Computed values

We ran DFT-r2SCAN on langbeinite-type Be$_3$Zn$_2$K$_2$F$_{12}$ and found that its mean electron mass is 0.60 m_e. We ran r²SCAN+U on monoclinic CeLiO$_2$ (P2$_1$/c, No. 14) and found that its mean electron mass is 3.10 m_e. When SrCa2BiP (P4/mmm) is calculated with r²SCAN+rVV10, the mean electron mass is 0.09 m_e. We ran r²SCAN+U on monoclinic Fe$_2$As$_2$O$_7$·2H$_2$O (P2$_1$/c, No. 14) and found that its mean electron mass is 0.47 m_e.